| Crystal | System | Method | Remark | net per-cycle Ir growth at 200 °C [atoms/nm²] |
|---|---|---|---|---|
| thermal ALD of Ir on Ir(111) from Ir(C2H4)2(acac), then AlH3(N(CH3)3) | doses: 10 Pa for 2 s then 100 Pa for 10 s, with 5 s purges, acac: acetylacetonate | a mean-field microkinetic model on optB88-vdW//rev-vdW-DF2 (worse than guessing on published processes) | this model missed its lab check; the model has no sink for the precursor's carbon, so any that stays limits growth; the cycles deposit an excess of the co-reactant's metal, with solid IrAl favoured; the co-reactant alone keeps depositing its own metal | 0.067 |